With DFT (PBEsol), we obtain for Na2CdSiSe4(0 0 1) surface [I-42m, #121] (9.9 Å thick) an electron affinity of 5.48 eV.
Calculations on YHOSe(1 0 0) surface [P2_1/m, #11] (15.4 Å thick) with r2SCAN meta-GGA yield an electron affinity of 2.83 eV.